First-principles data

Calculations on one Ca atom on free-standing monolayer 1H-WSe2 with two neighbouring Se vacancies in the upper face (where it lands from above) with r²SCAN+rVV10 (remark: this method missed its lab check) yield a height above the sheet's mid-plane of 2.52 Å.